DFT results

compound  symmetry  system  theory  average volume per atom [Å^3/atom]
Ni3Si  #221  -1% uniaxial strain along [110]  GFN1-xTB (tight binding)  13
Ti2SiO  R3m  -  DFT-PBEsol  12